Formula & Case & Theory & Remark & Result \\
\hline
wurtzite-structure AlN containing 16.7 at.% indium and 16.7 at.% lanthanum relative to total cations & zero stress, one Al$_{32}$In$_8$La$_8$N$_{48}$ special quasirandom structure (SQS) & r2SCAN+rVV10 & this method missed its lab check & thickness-mode electromechanical coupling coefficient kt² 4.1 % \\
amorphous In-Ga-Zn oxide (In:Ga:Zn = 10:1:1) & H atom (neighbours In at 1.98 Å (which has 5 O), In at 2.00 Å (3 O); nearest O at 2.58 and 2.60 Å) at an O vacancy holding one H (charge 0; as H on metal; the missing O was bonded to 4 In; nearest metals In at 1.9 Å, In at 2.0 Å, In at 2.5 Å, In at 2.9 Å and In at 4.1 Å) & r²SCAN & not checked against measurements; a learned potential made the glass; it may ionize in a larger cell; this form is never the stable one in HSE06 & isotropic hyperfine coupling a$_{iso}$(¹H) 302 MHz; principal ¹H hyperfine coupling constant of least magnitude 297 MHz; principal ¹H hyperfine coupling constant of intermediate magnitude 298 MHz; largest-magnitude eigenvalue of the ¹H hyperfine matrix 312 MHz \\